Within r2SCAN-D4//ωB97X-D3(BJ), the gas-phase oxidative addition Pt(CH3)2(CO) + GeH4 → PtH(GeH3)(CH3)2(CO) (remark: the same calculation in ωB97M-V missed its lab check on transition metals' reaction enthalpies; a species has a lower, rearranged form; the bond is only partly broken in the product) is found to have a 298 K reaction enthalpy of -76.5 kJ/mol.
the gas-phase reaction HfCpCl3 + Si(OH)(OSiH3)3 → Hf(OH)Cl3 + Si(OSiH3)3(cyclo[CHCHCHCHCH]) (second reactant: a molecular model of a lone silanol; surface modeled: silica) was studied in PW6B95-D3(BJ)//ωB97X-D3(BJ) (remark: not checked against measurements), where its 298 K reaction enthalpy equals 116.5 kJ/mol.
Within r2SCAN-D4//ωB97X-D3(BJ), the protonolysis reaction Zn(C2H5)(NH2)(g) + NH3(g) → Zn(NH2)2(g) + C2H6(g) is found to have a 298 K reaction enthalpy of -42.3 kJ/mol.
the protonolysis reaction Rh(NH2)2F4(g) + NH3(g) → Rh(NH2)3F3(g) + HF(g) was studied in r2SCAN-D4//ωB97X-D3(BJ) (remark: the same calculation in ωB97M-V missed its lab check on transition metals' reaction enthalpies; spin-contaminated), where its 298 K reaction enthalpy equals -4.0 kJ/mol.
Within r2SCAN-D4//ωB97X-D3(BJ), the formation of IrH(O)(PF3)3 and N2 from IrH(PF3)3 and N2O by gas-phase O-atom transfer (remark: the same calculation in ωB97M-V missed its lab check on transition metals' reaction enthalpies; a species has a lower, rearranged form; strong spin-orbit coupling is left out; a species is a high-lying triplet, not what would really form) is found to have a 298 K reaction enthalpy of -20.9 kJ/mol.
the protonolysis reaction IrCl(CO)3(g) + H2O2(g) → Ir(OOH)(CO)3(g) + HCl(g) was studied in ωB97M-V//ωB97X-D3(BJ) (remark: this method missed its lab check on transition metals' reaction enthalpies), where its 298 K reaction enthalpy equals 71.5 kJ/mol, its Gibbs free energy change for the reaction at 100 °C and 1 bar equals 74.1 kJ/mol, its Gibbs free energy change for the reaction at 200 °C and 1 bar equals 74.7 kJ/mol, its Gibbs free energy change for the reaction at 300 °C and 1 bar equals 75.1 kJ/mol and its Gibbs free energy change for the reaction at 400 °C and 1 bar equals 75.3 kJ/mol.
Within CCSD(T)//ωB97X-D3(BJ), the gas-phase ligand exchange PtH2(CH3)Cp + SiH4 → PtH3Cp + SiH3CH3 (remark: not checked against measurements) is found to have a 298 K reaction enthalpy of -63.9 kJ/mol.
Within r2SCAN-D4//ωB97X-D3(BJ), the gas-phase oxidative-addition pathway from Rh(CH2CHCH2)(CO) + CH3OH to RhH(CH2CHCH2)(CH3O)(CO) (remark: the same calculation in ωB97M-V missed its lab check on transition metals' reaction enthalpies) is found to have a 298 K reaction enthalpy of -21.5 kJ/mol.
the gas-phase oxidative addition MoCp2 + N2H4 → Mo(NH2)2Cp2 was studied in ωB97M-V//ωB97X-D3(BJ) (remark: this method missed its lab check on transition metals' reaction enthalpies), where its 298 K reaction enthalpy equals -151.7 kJ/mol, its Gibbs free energy change for the reaction at 100 °C and 1 bar equals -81.6 kJ/mol, its Gibbs free energy change for the reaction at 200 °C and 1 bar equals -63.9 kJ/mol, its Gibbs free energy change for the reaction at 300 °C and 1 bar equals -46.7 kJ/mol and its Gibbs free energy change for the reaction at 400 °C and 1 bar equals -29.9 kJ/mol.
the protonolysis reaction InCl2F(g) + HCl(g) → InCl3(g) + HF(g) was studied in ωB97M-V//ωB97X-D3(BJ), where its 298 K reaction enthalpy equals -53.2 kJ/mol, its Gibbs free energy change for the reaction at 100 °C and 1 bar equals -48.1 kJ/mol, its Gibbs free energy change for the reaction at 200 °C and 1 bar equals -46.6 kJ/mol, its Gibbs free energy change for the reaction at 300 °C and 1 bar equals -45.2 kJ/mol and its Gibbs free energy change for the reaction at 400 °C and 1 bar equals -43.7 kJ/mol.
the gas-phase protolysis Ti(OH)Br3 + H2O → Ti(OH)2Br2 + HBr was studied in PBE0-D3(BJ)//ωB97X-D3(BJ) (remark: the same calculation in ωB97M-V missed its lab check on transition metals' reaction enthalpies), where its 298 K reaction enthalpy equals 17.2 kJ/mol.
AlH(CH3)2 + (CH3)2NNH2 → Al(CH3N(CH3)NH)(CH3)2 + H2 (protonolysis, gas phase) was studied in PBE0-D3(BJ)//ωB97X-D3(BJ), where its 298 K reaction enthalpy equals -89.3 kJ/mol.
Within PBE0-D3(BJ)//ωB97X-D3(BJ), the protonolysis reaction Al(CH3)2Cl(g) + HBr(g) → Al(CH3)BrCl(g) + CH4(g) is found to have a 298 K reaction enthalpy of -155.3 kJ/mol.
Within PBE0-D3(BJ)//ωB97X-D3(BJ), the gas-phase reaction Ru(dmpd)2 + Si(NH2)4 → Ru(dmpd)(NH2) + Si(NH2)3(CH(C(CH2)(CH3))2) (second reactant: a molecular model of an amino group; surface modeled: silicon nitride; dmpd: 2,4-dimethylpentadienyl) (remark: not checked against measurements) is found to have a 298 K reaction enthalpy of 243.9 kJ/mol.
the gas-phase protolysis MoO2(acac)2 + HCl → MoO2(acac)Cl + Hacac (Hacac: acetylacetone (enol), acac: acetylacetonate) was studied in r2SCAN-D4//ωB97X-D3(BJ) (remark: the same calculation in ωB97M-V missed its lab check on transition metals' reaction enthalpies), where its 298 K reaction enthalpy equals 11.5 kJ/mol.
Within ωB97M-V//ωB97X-D3(BJ), the gas-phase reaction Rh(Me-amd)(CO) + H2S → RhH(Me-amd)(SH)(CO) (Me-amd: N,N'-dimethylacetamidinate) (remark: this method missed its lab check on transition metals' reaction enthalpies) is found to have a 298 K reaction enthalpy of -117.0 kJ/mol, a Gibbs free energy change for the reaction at 100 °C and 1 bar of -58.7 kJ/mol, a Gibbs free energy change for the reaction at 200 °C and 1 bar of -42.7 kJ/mol, a Gibbs free energy change for the reaction at 300 °C and 1 bar of -26.9 kJ/mol and a Gibbs free energy change for the reaction at 400 °C and 1 bar of -11.3 kJ/mol.
the gas-phase protolysis WOF4 + HN(CH3)2 → WO(N(CH3)2)F3 + HF was studied in CCSD(T)//ωB97X-D3(BJ) (remark: the same calculation in ωB97M-V missed its lab check on transition metals' reaction enthalpies), where its 298 K reaction enthalpy equals 12.4 kJ/mol.
Within PW6B95-D3(BJ)//ωB97X-D3(BJ), the gas-phase oxidative addition RhCl(CO) + PH3 → RhH(PH2)Cl(CO) (remark: the same calculation in ωB97M-V missed its lab check on transition metals' reaction enthalpies) is found to have a 298 K reaction enthalpy of -135.8 kJ/mol.
Within PBE0-D3(BJ)//ωB97X-D3(BJ), the gas-phase ligand exchange CoCp2 + Al(CH3)3 → Co(CH3)Cp + Al(CH3)2Cp (remark: not checked against measurements) is found to have a 298 K reaction enthalpy of 91.5 kJ/mol.
Within CCSD(T)//ωB97X-D3(BJ), gas-phase WOF4 + CH3CH(CH3)OH ⟶ WO(CH3CH(CH3)O)F3 + HF (remark: the same calculation in ωB97M-V missed its lab check on transition metals' reaction enthalpies) is found to have a 298 K reaction enthalpy of -11.8 kJ/mol.
HfI4 + HN(CH3)2 → Hf(N(CH3)2)I3 + HI (protonolysis, gas phase) was studied in PW6B95-D3(BJ)//ωB97X-D3(BJ) (remark: the same calculation in ωB97M-V missed its lab check on transition metals' reaction enthalpies), where its 298 K reaction enthalpy equals 46.6 kJ/mol.
Within PW6B95-D3(BJ)//ωB97X-D3(BJ), the ligand-exchange reaction MoF5 + Al(N(CH3)2)3 → Mo(N(CH3)2)F4 + Al(N(CH3)2)2F in the gas phase (remark: not checked against measurements) is found to have a 298 K reaction enthalpy of -159.8 kJ/mol.
Within CCSD(T)//ωB97X-D3(BJ), the protonolysis reaction Si(CH3)4(g) + N2H4(g) → Si(CH3)3(NHNH2)(g) + CH4(g) is found to have a 298 K reaction enthalpy of -61.1 kJ/mol.
the gas-phase reaction Al(CH3CH(CH3)O)(CH3)2 + Si(NH2)(OSiH3)3 → Al(NHSi(OSiH3)3)(CH3)2 + CH3CH(CH3)OH (second reactant: a molecular model of an amino group on oxide; surface modeled: silicon oxynitride) was studied in ωB97M-V//ωB97X-D3(BJ) (remark: not checked against measurements; the pair has a much lower bound form, so the molecule may stay on the site instead; the new group bends back onto the metal, which a surface may not allow), where its 298 K reaction enthalpy equals 14.9 kJ/mol, its Gibbs free energy change for the reaction at 100 °C and 1 bar equals 30.0 kJ/mol, its Gibbs free energy change for the reaction at 200 °C and 1 bar equals 33.1 kJ/mol, its Gibbs free energy change for the reaction at 300 °C and 1 bar equals 36.0 kJ/mol and its Gibbs free energy change for the reaction at 400 °C and 1 bar equals 38.8 kJ/mol.